Simulation summary

clean Si(100)-p(2×2) buckled-dimer surface after addition of 6.8 HCl per nm², recoil ejection of H from the surface, H atom 1.87 Å below the topmost atom, with 1 H-Si bond to the surface, recoil along the outward surface normal, 1.18 nm² cell, 0 K
functional: DFT-r2SCAN
remark: on a coarse k-mesh that may miss the band edges
theoretical band gap of the slab (before the kick): 1.85 eV

fluorinated bixbyite Y$_{2}$O$_{3}$(111) with 3.1 bridging F per nm², recoil ejection of O from the surface, 1.94 nm² slab at 0 K, O launched along the outward normal from 1.78 Å below the top atom, 4 bonds to substrate Y
functional: DFT-r2SCAN
remark: on a coarse k-mesh that may miss the band edges
theoretical band gap of the slab (before the kick): 4.38 eV

initially bare amorphous HfO2, then modified (added HCl: 5.0 per nm²), recoil ejection of HfCl3 from the surface, kick along the outward normal to the group HfCl3 as a whole with ligands that it shared with its neighbours, which has 3 Hf-O and 2 Cl-Hf bonds to the surface and whose Hf lies 2.27 Å below the highest atom, 1.19 nm² cell at 0 K
functional: DFT-r2SCAN
remark: a learned potential made the glass; on a coarse k-mesh that may miss the band edges
theoretical band gap of the slab (before the kick): 4.29 eV